crystal, space group, case, theory, remark, result
W2Mo, Fmmm, "(001) surface, 13.4 Å film", LDA, -, density of states within about 0.2 eV of the Fermi level 0.634 states/eV per atom
Na, No. 194, -, PBEsol+D3(BJ), -, density of states within about 0.2 eV of the Fermi level 0.442 states/eV per atom; mean Fermi velocity 10.77 10⁵ m/s
TiRh intermetallic, No. 187, "(112̄0) surface, film 8.6 angstroms in thickness", WC, -, density of states within about 0.2 eV of the Fermi level 1.411 states/eV per atom
MnFeNi, P3m1, "(11-20) surface, 6.1 Å film", PBE, doubtful, density of states within about 0.2 eV of the Fermi level 1.606 states/eV per atom
ZrPtSb₂Br₂, No. 6, -, r2SCAN+rVV10, -, density of states within about 0.2 eV of the Fermi level 0.352 states/eV per atom
HfTiN, Cmmm, "(100) surface, 6.9 Å film", PBEsol, -, density of states within about 0.2 eV of the Fermi level 0.706 states/eV per atom
1T-TiSe₂, -, "two-dimensional structure, number of layers: 1", r2SCAN+D3(BJ), -, density of states within about 0.2 eV of the Fermi level 0.270 states/eV per atom
Fe₂VSe₄ (iron vanadium selenide), No. 12, "two-dimensional structure, thickness of 2 layers", rev-vdW-DF2, -, density of states within about 0.2 eV of the Fermi level 0.678 states/eV per atom; spin polarisation near the Fermi level -9.17 %; largest spin moment on one atom 2.325 μB